DFT results

formula  symmetry  case  method  result
Al3Co  P4/mmm, no. 123  +2.4% [100] uniaxial strain, lateral dimensions fixed  PET-OMat-S (machine-learned potential)  softest optical mode frequency at q = 0 (negative if unstable) 29.28 cm-1
ClF6K2Pb  Fm-3m, no. 225  external pressure of 1 GPa  PBEsol  computed band gap 0.0 eV